Computed values

When Al2CuPd6 in Fmmm is calculated with LDA (remark: doubtful: it includes the strain energy of another functional's geometry), the formation enthalpy is -0.61 eV/atom.

When Pt3Pd3Cr2 in Fmmm is calculated with LDA, the near-Fermi-level density of states (DOS, window half-width ≈ 0.4 eV) is 1.096 states/eV per atom, the spin polarisation in the vicinity of the Fermi level is 59.31 %, the G_VRH is 112.0 GPa, the modulus of elasticity (Hill average) is 293.3 GPa, the maximum site-projected spin moment is 2.523 μB and the mixing energy relative to CrPt3 and CrPd3 in the Pm-3m structure is -18.94 meV per atom.

We ran HSE06 on Ag6Al in R-3 and found that its near-Fermi-level density of states (DOS, window half-width ≈ 0.4 eV) is 0.240 states/eV per atom.

We ran r2SCAN on the neutral Cu_{i} defect in VNaCs2O4 in P21/m (relative to the pure elements, supercell of 32 atoms) and found that its formation energy is 3.29 eV.

When Al3NiCuPt3 in I4mm is calculated with PBEsol, the formation enthalpy is -0.49 eV/atom.

We ran SevenNet-0 (machine-learned potential) on Ir5Ta3 in Pbam and found that its θD from elastic constants is 167.5 K.

We ran r2SCAN on the (100) AlGaSrSe4 surface in P4/nbm (film thickness 7.7 Å) and found that its surface energy per unit area is 0.25 J m⁻².

When the neutral B_{i} defect in NiCo3Ru2 in Pm (relative to the pure elements, supercell of 36 atoms) is calculated with PET-OMat-S (machine-learned potential), the formation energy is 0.56 eV.

When Ni3Ti in I4/mmm is calculated with r2SCAN, the cell parameter a is 3.563 Å, the c lattice constant is 7.233 Å, the density ρ is 8.101 g/cm³, the mean nearest-neighbor separation is 2.519 Å and the shortest interatomic distance is 2.519 Å.

We ran r2SCAN on the Ni_{Rh} defect in Sn2AuRh in P-3m1 (substituted fraction x = 1/9) and found that its cell parameter a is 4.161 Å, its c lattice constant is 5.482 Å, its avg. dopant–NN distance (8 neighbors) is 2.659 Å and its relative change in mean atomic volume is -0.511 %.

We ran HSE06 on the (101) surface of InGa2Sn in P4/nmm (12.3 Å film) and found that its calculated band gap is 0.00 eV.

We ran HSEsol on the Hg_{Au} defect in AgAuRhY in Pmmm (substituted fraction x = 1/8) (remark: doubtful) and found that its near-Fermi-level density of states (DOS, window half-width ≈ 0.4 eV) is 0.232 states/eV per atom.

When a sheet of CaSb2O4 in C2/m (1-layer) is calculated with r2SCAN+D3(BJ), the conduction-band effective mass is 1.32 m_0.

We ran r2SCAN on Mo3Ti4 in R-3m and found that its calculated band gap is 0.00 eV.

We ran TM on the (010) ordered CuTe0.5Se1.5 surface in Cc (film thickness 17.1 Å) and found that its electron affinity χ is 4.52 eV.

When BiHgAs in R3m is calculated with PBEsol, the mean atomic volume is 26.9 Å3/atom.